Al8Mo3 (C2/m) (0.2 at.% excess Al, cell with β = 101°) was studied in r2SCAN + transition-state theory with r2SCAN vibrations (remark: this method missed its lab check on diffusion in compounds; a lower path may exist; uses lower magnetic states in which it wasn't relaxed), where its diffusion activation energy Q of Mo along [100] for net transport, not tracer diffusion, at 300 °C equals 4.85 eV, its log10 of the mass-transport (non-tracer) diffusion coefficient of Mo along the a axis in cm²/s at 100 °C equals -67.5, its log10 of the mass-transport (non-tracer) diffusion coefficient of Mo along the a axis in cm²/s at 300 °C equals -44.6, its log10 of the mass-transport (non-tracer) diffusion coefficient of Mo along the a axis in cm²/s at 400 °C equals -38.3, its frequency factor D$_{0}$ for net Mo transport along a (not the tracer value) equals 0.01 cm²/s and its activation volume of the non-tracer, net-transport diffusivity of Mo in the [100] direction equals 0.97 atomic volumes. cubic Al1 Mo3 (No. 223) (off-stoichiometric, +0.2 at.% Al) was studied in r2SCAN + transition-state theory with r2SCAN vibrations (remark: this method missed its lab check on diffusion in compounds; a lower path may exist), where its E$_{a}$ of the net-transport (non-tracer) diffusivity of Mo at 300 °C equals 4.44 eV, its lg D of Mo at 100 °C, mass-transport diffusivity rather than tracer diffusivity, D in cm² s⁻¹ equals -61.7, its lg D of Mo at 300 °C, mass-transport diffusivity rather than tracer diffusivity, D in cm² s⁻¹ equals -40.7, its lg D of Mo at 400 °C, mass-transport diffusivity rather than tracer diffusivity, D in cm² s⁻¹ equals -34.9, its Arrhenius prefactor of the net-transport (non-tracer) diffusivity of Mo equals 0.02 cm²/s and its activation volume for net-transport (non-tracer) diffusion of Mo equals 0.65 atomic volumes. cubic Mo3 Si1 (No. 223) (off-stoichiometric, +0.2 at.% Mo) was studied in PBEsol + transition-state theory with r2SCAN vibrations (remark: the same calculation in r2SCAN missed its lab check on diffusion in compounds; a lower path may exist), where its E$_{a}$ of the net-transport (non-tracer) diffusivity of Mo at 300 °C equals 3.93 eV, its lg D of Mo at 100 °C, mass-transport diffusivity rather than tracer diffusivity, D in cm² s⁻¹ equals -53.7, its lg D of Mo at 300 °C, mass-transport diffusivity rather than tracer diffusivity, D in cm² s⁻¹ equals -35.2 and its lg D of Mo at 400 °C, mass-transport diffusivity rather than tracer diffusivity, D in cm² s⁻¹ equals -30.0. Mo5Si3 (I4/mcm) (0.2 at.% excess Si) was studied in RPBE + transition-state theory with r2SCAN vibrations (remark: the same calculation in r2SCAN missed its lab check on diffusion in compounds; a lower path may exist), where its E$_{a}$ of Mo net-transport diffusivity (not tracer) at 300 °C, ⊥ c equals 4.61 eV, its log10[D_Mo (cm² s⁻¹)] for net mass transport, not tracer diffusion, at 100 °C, ⊥ c equals -63.7, its log10[D_Mo (cm² s⁻¹)] for net mass transport, not tracer diffusion, at 300 °C, ⊥ c equals -42.3 and its log10[D_Mo (cm² s⁻¹)] for net mass transport, not tracer diffusion, at 400 °C, ⊥ c equals -36.3. rhombohedral Al5 Mo1 (No. 167) (off-stoichiometric, +0.2 at.% Mo) was studied in r2SCAN + transition-state theory with r2SCAN vibrations (remark: this method missed its lab check on diffusion in compounds; a lower path may exist), where its Arrhenius activation energy of the c-axis mass-transport diffusion coefficient of Mo (not the tracer coefficient) at 300 °C equals 2.69 eV, its base-10 logarithm of the net-transport diffusion coefficient of molybdenum along [001], as distinct from its tracer value, in cm²/s at 100 °C equals -39.8, its base-10 logarithm of the net-transport diffusion coefficient of molybdenum along [001], as distinct from its tracer value, in cm²/s at 300 °C equals -27.1, its base-10 logarithm of the net-transport diffusion coefficient of molybdenum along [001], as distinct from its tracer value, in cm²/s at 400 °C equals -23.5, its Arrhenius pre-exponential term for net Mo transport diffusivity along [001], not tracer diffusivity equals 0.0004 cm²/s and its ΔV* for Mo diffusion ∥ c (net transport, not tracer) equals 0.71 atomic volumes.